crystal, symmetry, case, theory, remark, result
Zr₂Ti₃ intermetallic, "Cm, #8", "neutral antisite Zr on the Ti sublattice (ZrTi) (site 4 of 6), periodic cell with 30 atoms", DFT-PBEsol, -, mean radial displacement of the defect's first coordination shell (positive outward) 0.046 Å; largest displacement magnitude among host-lattice atoms 0.070 Å
gallium(II) sulfide, "R3̄m, #166", "two-dimensional (2D) nanosheet, 1-layer slab", DFT (LDA), doubtful: it includes the strain energy of another functional's geometry, cleaving energy 0.15 J/m²
NiPt intermetallic, "R3̄m, #166", "(101̄0) face, 4.7 Å slab", DFT-PBE, -, "near-Fermi-level density of states (DOS, window half-width ≈ 0.2 eV) 1.801 states/eV per atom; spin polarization near the Fermi level -61.81 %; largest local magnetic moment (spin contribution) 0.899 μ_B"
zinc-blende SiGe, -, "(110) face, film thickness: 15.7 Å, termination: H", PBE0@PBE, -, calculated direct band gap 2.075 eV
Nb₂Mo₂SSe₇, "P3m1, #156", "neutral Se vacancy (VSe) (site 4 of 7), periodic cell with 36 atoms", rev-vdW-DF2, -, mean radial displacement of the defect's first coordination shell (positive outward) 0.163 Å; largest displacement magnitude among host-lattice atoms 0.341 Å
MgSc₂Al intermetallic, "Fm3̄m, #225", -, SevenNet-l3i5 (machine-learned potential), -, atomic volume 21.0 Å³ per atom
W2S3Se, P-6m2, "Cl substituting for S (site 3 of 3), 1 in 18", PBE+D3(BJ), -, calculated largest energy gap near the Fermi level 0.495 eV; calculated gap between the highest occupied and lowest unoccupied levels 0.000 eV
CuAl3, P4/mmm, "neutral Al vacancy (next to 8 Al and 4 Cu), 32-atom cell, Cu-rich", DFT (LDA), doubtful: it includes the strain energy of another functional's geometry, defect formation enthalpy ΔH_f 1.35 eV
SnGeSc₂Sb₂S₈, "C222, #21", -, DFT-PBE, doubtful: the gap is so narrow that the bands may be inverted, directionally averaged hole effective mass (harmonic mean) 0.097 m0
Mg₅Hg₃ intermetallic, "P6₃/mcm, #193", -, DFT-r2SCAN, -, "near-Fermi-level density of states (DOS, window half-width ≈ 0.4 eV) 0.282 states/eV per atom"
WIrO₄ (tungsten iridium oxide), "P2₁/c, #14", "(001) face, 10.4 Å slab", DFT-r2SCAN, doubtful, "near-Fermi-level density of states (DOS, window half-width ≈ 0.2 eV) 0.166 states/eV per atom"
Li₂SrGeS₄, "I4̄2m, #121", "Ga substituting for Ge (GaGe), +0.8% biaxial strain in the (001) plane, 1/4 doping", PBEsol+D3(BJ), doubtful: it includes the strain energy of another functional's geometry, substitutional energy 0.77 eV
LaSO, "Cmce, #64", -, SCAN, doubtful: it includes the strain energy of another functional's geometry, ΔE_f -2.99 eV/atom
HZO, "P2₁/m, #11", -, DFT-PBEsol, -, lattice constant a 5.153 Å; b lattice parameter 3.570 Å; cell length c 7.137 Å; crystallographic density D_x 8.439 g/cm³; average nearest-neighbor distance 2.064 Å; cell angle beta (conventional cell) 90.01 deg
La2TaAsO8, Cm, -, MACE-MPA-0 (machine-learned potential), -, ΔE_f -2.89 eV/atom
2H-silver cobalt oxide, -, "(112̄0) face, 4.3 Å slab", DFT (LDA), -, electron work function 4.85 eV